r2SCAN+rVV10 predicts that ZrCl4 adsorbed on bare Ag(111) (coverage 0.87 per nm², intact) has a shortest adsorbate–surface Zr–Ag distance of 2.78 Å, a shortest adsorbate–surface Cl–Ag distance of 2.73 Å and a largest Zr-Cl bond length change upon adsorption of 0.162 Å.